Calculated properties

When Au5 Ta1 (space group C2/m) is calculated with r2SCAN meta-GGA, the Ta–Au nearest-neighbor distance is 2.82 Å and the NN Au–Au separation is 2.86 Å.
We ran r2SCAN meta-GGA on Ag1 Au4 Ba1 (space group F-43m) and found that its NN Au–Au separation is 2.82 Å, its Ag–Au nearest-neighbor distance is 3.33 Å and its Ba–Au nearest-neighbor distance is 3.33 Å.
When Cu2 Fe1 La6 (space group P2_1/c) is calculated with r2SCAN meta-GGA, the La–Fe nearest-neighbor distance is 2.63 Å and the La–Cu nearest-neighbor distance is 3.00 Å.
When Au6 Ca2 Si1 (space group Fm-3m) is calculated with r2SCAN meta-GGA, the Au–Si nearest-neighbor distance is 2.45 Å and the Ca–Au nearest-neighbor distance is 3.19 Å.
We ran r2SCAN meta-GGA on Li4 O6 Sb1 Y1 (space group C2) and found that its Sb–O nearest-neighbor distance is 2.00 Å, its Li–O nearest-neighbor distance is 2.02 Å and its Y–O nearest-neighbor distance is 2.24 Å.
When Al1 Cu1 Pt1 (space group C2/m) is calculated with r2SCAN meta-GGA, the Pt–Al nearest-neighbor distance is 2.54 Å and the NN Cu–Cu separation is 2.63 Å.
We ran r2SCAN meta-GGA on B6 La1 Mo2 (space group Immm) and found that its NN B–B separation is 1.78 Å, its Mo–B nearest-neighbor distance is 2.26 Å and its La–B nearest-neighbor distance is 2.91 Å.
We ran r2SCAN meta-GGA on Bi2 Rh2 Y1 (space group Pmmn) and found that its Rh–Bi nearest-neighbor distance is 2.85 Å and its Y–Rh nearest-neighbor distance is 2.86 Å.
We ran r2SCAN meta-GGA on C1 In1 Ti6 (space group R-3) and found that its Ti–C nearest-neighbor distance is 2.08 Å and its Ti–In nearest-neighbor distance is 2.93 Å.
When Hf1 Si2 Ta2 (space group P4/mbm) is calculated with r2SCAN meta-GGA, the NN Si–Si separation is 2.42 Å, the Ta–Si nearest-neighbor distance is 2.63 Å and the Hf–Si nearest-neighbor distance is 2.70 Å.
When Fe3 O24 P6 Sb2 Ti1 (space group P1) is calculated with r2SCAN+U, the P–O nearest-neighbor distance is 1.50 Å, the Fe–O nearest-neighbor distance is 1.86 Å, the Ti–O nearest-neighbor distance is 1.93 Å and the Sb–O nearest-neighbor distance is 2.03 Å.
We ran r2SCAN meta-GGA on Na4Pt3O8 (space group R-3m) and found that its Pt–O nearest-neighbor distance is 2.03 Å and its Na–O nearest-neighbor distance is 2.24 Å.
We ran r2SCAN meta-GGA on Ga9 Pd3 Yb2 (space group C2/c) and found that its Pd–Ga nearest-neighbor distance is 2.56 Å and its Yb–Ga nearest-neighbor distance is 2.98 Å.
We ran r2SCAN meta-GGA on Ir1 P2 Ru1 Y1 (space group I-4m2) and found that its NN P–P separation is 2.29 Å, its Ir–P nearest-neighbor distance is 2.37 Å, its Ru–P nearest-neighbor distance is 2.37 Å and its Y–P nearest-neighbor distance is 3.05 Å.
When Cu2 F6 Zn1 (space group Pnnm) is calculated with r2SCAN meta-GGA, the Cu–F nearest-neighbor distance is 1.88 Å and the Zn–F nearest-neighbor distance is 2.00 Å.
When Mn1 Sc6 Sn2 (space group P-62m) is calculated with r2SCAN meta-GGA, the Sc–Mn nearest-neighbor distance is 2.74 Å and the Sc–Sn nearest-neighbor distance is 2.99 Å.
When Sr5Al2As6 (space group Pbam) is calculated with r2SCAN+rVV10, the Al–As nearest-neighbor distance is 2.47 Å, the NN As–As separation is 2.52 Å and the Sr–As nearest-neighbor distance is 3.10 Å.
We ran r2SCAN meta-GGA on P1 Sb2 Sc5 (space group Pnma) and found that its Sc–P nearest-neighbor distance is 2.55 Å and its Sc–Sb nearest-neighbor distance is 2.91 Å.
We ran r2SCAN meta-GGA on Mg5 Zr1 (space group P-1) and found that its NN Mg–Mg separation is 2.99 Å and its NN Zr–Zr separation is 2.99 Å.
We ran r2SCAN meta-GGA on N2 Si5 Sr6 (space group Pmmn) and found that its Si–N nearest-neighbor distance is 1.74 Å, its NN Si–Si separation is 2.44 Å, its Sr–N nearest-neighbor distance is 2.47 Å and its Sr–Si nearest-neighbor distance is 3.03 Å.
We ran r2SCAN meta-GGA on TaW3 (space group R-3m) and found that its Ta–W nearest-neighbor distance is 2.77 Å and its NN W–W separation is 2.77 Å.
When Cd1 Cl6 K1 Pu1 (space group P-31c) is calculated with r2SCAN+rVV10, the Cd–Cl nearest-neighbor distance is 2.63 Å, the Pu–Cl nearest-neighbor distance is 2.73 Å and the K–Cl nearest-neighbor distance is 3.09 Å.
When C3 Nb2 Si3 V4 (space group C2/c) is calculated with r2SCAN meta-GGA, the V–C nearest-neighbor distance is 2.03 Å, the Nb–C nearest-neighbor distance is 2.19 Å and the V–Si nearest-neighbor distance is 2.55 Å.
When Cu1 S4 Sn2 (space group Fd-3m) is calculated with r2SCAN meta-GGA, the Cu–S nearest-neighbor distance is 2.30 Å and the Sn–S nearest-neighbor distance is 2.64 Å.
When Y2IrIn (space group P4/mmm) is calculated with r2SCAN meta-GGA, the Y–Ir nearest-neighbor distance is 2.95 Å and the Y–In nearest-neighbor distance is 3.35 Å.
When Sn2 Zr1 (space group Fddd) is calculated with r2SCAN meta-GGA, the Zr–Sn nearest-neighbor distance is 2.97 Å.
We ran r2SCAN+rVV10 on Cr2 K2 Se6 U1 (space group C2/m) and found that its Cr–Se nearest-neighbor distance is 2.57 Å, its U–Se nearest-neighbor distance is 2.81 Å and its K–Se nearest-neighbor distance is 3.21 Å.
When Cs2CdBiH (space group P21/m) is calculated with r2SCAN+rVV10, the Cd–H nearest-neighbor distance is 1.87 Å, the Cd–Bi nearest-neighbor distance is 2.86 Å and the Cs–H nearest-neighbor distance is 3.15 Å.
When Al3 Co1 Ge2 Nb3 (space group P-62m) is calculated with r2SCAN meta-GGA, the Co–Al nearest-neighbor distance is 2.40 Å, the Al–Ge nearest-neighbor distance is 2.57 Å and the Nb–Co nearest-neighbor distance is 2.64 Å.
When Au2 Ca5 Ga1 (space group I4/mcm) is calculated with r2SCAN meta-GGA, the NN Au–Au separation is 2.85 Å, the Ca–Au nearest-neighbor distance is 3.06 Å and the Ca–Ga nearest-neighbor distance is 3.31 Å.
We ran r2SCAN meta-GGA on CaLaIn (space group P63/mmc) and found that its La–In nearest-neighbor distance is 3.24 Å and its NN Ca–Ca separation is 3.55 Å.
When Ba8 Pt2 Rh1 (space group C2/m) is calculated with r2SCAN+rVV10, the Ba–Rh nearest-neighbor distance is 2.94 Å and the Ba–Pt nearest-neighbor distance is 2.98 Å.